With the study of doping limits (r2SCAN, against HSE06's band edges), we obtain for Cu6SnWS8 (P-4m2) a n-type doping limit below the conduction-band bottom of -0.072 eV and a p-type doping limit above the valence-band top of 0.15 eV.
Calculations on rhombohedral BiSb$_3$Te$_6$ (R3m) with the study of doping limits (r2SCAN+rVV10, against HSE06's band edges) yield a n-type doping limit below the conduction-band bottom of 0.13 eV and a p-type doping limit above the valence-band top of -0.38 eV.
Calculations on cubic Ca2Sn (Fm-3m) with the study of doping limits (r2SCAN, against HSE06's band edges) yield a n-type doping limit below the conduction-band bottom of -1.09 eV and a p-type doping limit above the valence-band top of 0.48 eV.
With the study of doping limits (r2SCAN, against HSE06's band edges), we obtain for orthorhombic Sr$_2$PbO$_4$ (strontium lead oxide) (Pbam) a n-type doping limit below the conduction-band bottom of -0.33 eV and a p-type doping limit above the valence-band top of 0.98 eV.
Calculations on Ca3Al3N5 (P-1) with the study of doping limits (r2SCAN+rVV10, against HSE06's band edges) yield a n-type doping limit below the conduction-band bottom of 0.14 eV.
With the study of doping limits (r2SCAN, against HSE06's band edges), we obtain for monoclinic Ag$_2$Ga$_2$Se$_3$S (C2) a n-type doping limit below the conduction-band bottom of 0.36 eV and a p-type doping limit above the valence-band top of -0.16 eV.
Calculations on cubic La$_3$Bi$_5$O$_{12}$ (lanthanum bismuth oxide) (I-43m) with the study of doping limits (r2SCAN, against HSE06's band edges) yield a n-type doping limit below the conduction-band bottom of 0.96 eV and a p-type doping limit above the valence-band top of 1.08 eV.
Calculations on Er2ZnS4 (Pnma) with the study of doping limits (r2SCAN+rVV10, against HSE06's band edges) yield a n-type doping limit below the conduction-band bottom of 0.38 eV and a p-type doping limit above the valence-band top of 0.42 eV.